First-principles data

r2SCAN meta-GGA gives Ba4Nb2TeO12 (R3m) a nearest neighbours (Nb–O) of 1.83 Å, a nearest neighbours (Te–O) of 1.88 Å and a nearest neighbours (Ba–O) of 2.70 Å.